Calculated properties

bandylite (H₄CuBO₄Cl), aluminum on the boron site (AlB), 1/4 substitution; HSE06 (remark: doubtful); calculated largest eigenvalue gap in the neighborhood of the Fermi level: 3.670 eV